DFT results

Within DFT-r2SCAN, interstitial H at the (110) twin boundary in monoclinic HfO2 (in charge state +1, with 1.15 nm² of boundary area per solute atom) (remark: not checked against measurements; no finite-size charge correction) is found to have a most negative segregation energy from an interstitial site in bulk HfO2 (negative if segregation is favoured) of -0.25 eV.